Formula & Symmetry & Method & Result \\
\hline
Zr$_{4}$ON$_{3}$ & #221 & r²SCAN & total magnetic moment per atom 0.00 μ_B/atom \\
NiAs-type nickel bismuthide & #194 & GGA-PBEsol & density 11.79 g/cm^3; total density of states (TDOS) at E$_{F}$ 0.65 per eV per atom \\
cubic Cs2TlAgCl6 & - & r2SCAN+rVV10 & total magnetic moment per atom 0.00 μ_B/atom \\
α-germanium telluride & #160 & r2SCAN with independent particles and HSE06's gap & theoretical maximum solar cell efficiency for a film 100 nm thick 20.5 % \\